r2SCAN on r2SCAN+rVV10 geometries predicts that a C atom (in C2H5; bonded to 2 H and C, and to 2 Mo of the surface) of reacted AlEt3 (split into C4H10Al (on O) and C2H5 (on Mo)) on Mo(110), with half a layer of O in threefold hollows (2×1) (coverage 0.89 per nm²) (remark: other products may be lower) has a Bader charge of C (ground state) of -0.40 e, a Bader charge of C (with the core hole, counting its charge) of -1.20 e and an adsorbate's gain of Bader electrons with the core hole (which overstates the charge transfer) of 0.61.

r2SCAN on r2SCAN+rVV10 geometries predicts that a C atom (bonded to 3 H and C; one of 2 alike) of intact adsorbed Ru(EtCp)2 on pristine ruthenium (0001) substrate (adsorbate coverage of 0.99 per nm²) (remark: at best metastable, as a reacted form is lower) has a Bader charge of C (ground state) of 0.03 e, a Bader charge of C (with the core hole, counting its charge) of -1.12 e, an adsorbate's gain of Bader electrons with the core hole (which overstates the charge transfer) of 0.48 and a range of the initial-state C 1s shifts over the like atoms (highest less lowest) of 0.08 eV.

r2SCAN on r2SCAN+rVV10 geometries gives a C atom (in C6H18N3Sn; bonded to 3 H and N; one of 6 alike) of the adsorbed product of the step Si-H* + Sn(NMe2)4 → Si-Sn(NMe2)3* + HNMe2 on Si(100)-(2×1):H with H–Si–Si–H dimers (adsorbate coverage of 0.85 per nm²) (remark: the product may have lower forms) a Bader charge of C (ground state) of 0.42 e, a Bader charge of C (with the core hole, counting its charge) of -0.77 e, an adsorbate's gain of Bader electrons with the core hole (which overstates the charge transfer) of 0.25 and a range of the initial-state C 1s shifts over the like atoms (highest less lowest) of 0.14 eV.

r²SCAN gives SiC (space group F-43m) a Bader charge of C (on the site beside 4 Si) of -2.76 e and a Bader charge of Si (on the site beside 4 C) of 2.76 e.